First-principles data

[PBEsol+DMFT] CoPd4Ni2Cu (space group P4mm), (001) biaxial strain, ε = +1%: maximum long-time d-shell magnetic moment in the paramagnetic phase = 1.868 μB, maximum instantaneous local moment of a d shell = 1.993 μB
[PBEsol+DMFT] RbTlRuF6 (space group F-43m), at the lattice parameters of KTlRuF6: maximum long-time d-shell magnetic moment in the paramagnetic phase = 1.847 μB, maximum instantaneous local moment of a d shell = 2.079 μB
[PBEsol+DMFT] NbTiCo10 (space group R-3): maximum long-time d-shell magnetic moment in the paramagnetic phase = 0.496 μB, maximum instantaneous local moment of a d shell = 1.728 μB, quasi-particle mass in units of the bare band mass = 1.699
[PBEsol+DMFT] L21 CrNi2Al: maximum long-time d-shell magnetic moment in the paramagnetic phase = 3.456 μB, maximum instantaneous local moment of a d shell = 3.707 μB
[PBEsol+DMFT] Ta3Cr2 (space group I4/mmm), +1.2% biaxial strain in the (001) plane: maximum long-time d-shell magnetic moment in the paramagnetic phase = 0.335 μB, maximum instantaneous local moment of a d shell = 1.903 μB, quasi-particle mass in units of the bare band mass = 1.220
[PBEsol+DMFT] MgNi4Ga3 (space group R-3m), pressurized to 2 GPa: maximum long-time d-shell magnetic moment in the paramagnetic phase = 0.050 μB, maximum instantaneous local moment of a d shell = 0.959 μB, quasi-particle mass in units of the bare band mass = 1.220
[PBEsol+DMFT] Ti2Cr2CN3 (space group Cmm2), +0.5% uniaxial strain along [001]: maximum long-time d-shell magnetic moment in the paramagnetic phase = 2.490 μB, maximum instantaneous local moment of a d shell = 2.865 μB
[PBEsol+DMFT] BaCo2Ge (space group P63/mmc), pressurized to 3 GPa: maximum long-time d-shell magnetic moment in the paramagnetic phase = 0.453 μB, maximum instantaneous local moment of a d shell = 1.412 μB, quasi-particle mass in units of the bare band mass = 1.718
[PBEsol+DMFT] RuTiTaO6 (space group P42nm), (001) biaxial strain, ε = -1%: maximum long-time d-shell magnetic moment in the paramagnetic phase = 0.912 μB, maximum instantaneous local moment of a d shell = 1.411 μB
[PBEsol+DMFT] CaCuF6 (space group C2/m): maximum long-time d-shell magnetic moment in the paramagnetic phase = 0.716 μB, maximum instantaneous local moment of a d shell = 1.301 μB, quasi-particle mass in units of the bare band mass = 2.219
[PBEsol+DMFT] Fe2Co3Pd4 (space group C2/m): maximum long-time d-shell magnetic moment in the paramagnetic phase = 2.729 μB, maximum instantaneous local moment of a d shell = 2.892 μB
[PBEsol+DMFT] Hf8NiCo3 (space group P4/mmm), +2.25% biaxial strain in the (001) plane, other dimensions held: maximum long-time d-shell magnetic moment in the paramagnetic phase = 0.694 μB, maximum instantaneous local moment of a d shell = 1.544 μB, quasi-particle mass in units of the bare band mass = 1.691
[PBEsol+DMFT] CaCuFeGe2 (space group I-4m2), (001) biaxial strain, ε = +2.4% (remark: not the ground state): maximum long-time d-shell magnetic moment in the paramagnetic phase = 1.622 μB, maximum instantaneous local moment of a d shell = 2.193 μB
[PBEsol+DMFT] TiNb2Mo3 (space group Cmmm): maximum long-time d-shell magnetic moment in the paramagnetic phase = 0.134 μB, maximum instantaneous local moment of a d shell = 1.767 μB, quasi-particle mass in units of the bare band mass = 1.128
[PBEsol+DMFT] Ti2Sb (space group P63/mmc): maximum long-time d-shell magnetic moment in the paramagnetic phase = 0.311 μB, maximum instantaneous local moment of a d shell = 1.720 μB, quasi-particle mass in units of the bare band mass = 1.338
[PBEsol+DMFT] Y3Co4As4 (space group Immm): maximum long-time d-shell magnetic moment in the paramagnetic phase = 0.293 μB, maximum instantaneous local moment of a d shell = 1.433 μB, quasi-particle mass in units of the bare band mass = 1.422
[PBEsol+DMFT] Co2Al2Sn (space group P-3m1): maximum long-time d-shell magnetic moment in the paramagnetic phase = 0.152 μB, maximum instantaneous local moment of a d shell = 1.331 μB, quasi-particle mass in units of the bare band mass = 1.341
[PBEsol+DMFT] MnGe2 (space group I4/mcm): maximum long-time d-shell magnetic moment in the paramagnetic phase = 1.154 μB, maximum instantaneous local moment of a d shell = 2.194 μB, quasi-particle mass in units of the bare band mass = 2.425
[PBEsol+DMFT] Co7Ag (space group P-6m2), uniaxial strain ∥ [11-20]: +2.4%: maximum long-time d-shell magnetic moment in the paramagnetic phase = 0.972 μB, maximum instantaneous local moment of a d shell = 1.658 μB, quasi-particle mass in units of the bare band mass = 2.623
[PBEsol+DMFT] V3FeAl2C2 (space group P3m1): maximum long-time d-shell magnetic moment in the paramagnetic phase = 0.781 μB, maximum instantaneous local moment of a d shell = 1.838 μB, quasi-particle mass in units of the bare band mass = 1.608
[PBEsol+DMFT] YCo2B2 (space group I4/mmm): maximum long-time d-shell magnetic moment in the paramagnetic phase = 0.057 μB, maximum instantaneous local moment of a d shell = 1.408 μB, quasi-particle mass in units of the bare band mass = 1.145
[PBEsol+DMFT] Ni2Se3 (space group R-3m): maximum long-time d-shell magnetic moment in the paramagnetic phase = 0.076 μB, maximum instantaneous local moment of a d shell = 1.087 μB, quasi-particle mass in units of the bare band mass = 1.204
[PBEsol+DMFT] Hf2CrAg (space group P4/mmm): maximum long-time d-shell magnetic moment in the paramagnetic phase = 0.446 μB, maximum instantaneous local moment of a d shell = 1.919 μB, quasi-particle mass in units of the bare band mass = 1.225
[PBEsol+DMFT] FeMn2Te4 (space group C2/m): maximum long-time d-shell magnetic moment in the paramagnetic phase = 3.218 μB, maximum instantaneous local moment of a d shell = 3.430 μB